We ran HSE06 on r2SCAN geometries on an O atom (bonded to 2 In, 1 Ga and 1 Zn at 1.84 to 2.38 Å) in low-density amorphous InGaZnO$_4$ (5.53 g/cm³) (defect-free, quenched sample 7) (remark: such values missed their lab check; a learned potential made the glass) and found that its ¹⁷O C_Q is -2.70 MHz.